| Compound | Space group | Theory | Remark | E_f [eV per atom] |
|---|---|---|---|---|
| Li₂RaSiSe₄ | I4̄2m, #121 | PET-MAD-S 1.6 (machine-learned potential) | - | -1.3 |
| TiTa₂SiC₄ | R3m, #160 | SevenNet-l3i5 (machine-learned potential) | - | -0.4 |
| PtTaF₆ | C2/m, #12 | SevenNet-0 (machine-learned potential) | doubtful: it includes the strain energy of another functional's geometry | -2.2 |
| ordered Hf₃Ge₀.₅Si₀.₅ | Pm3̄, #200 | PBEsol | - | -0.3 |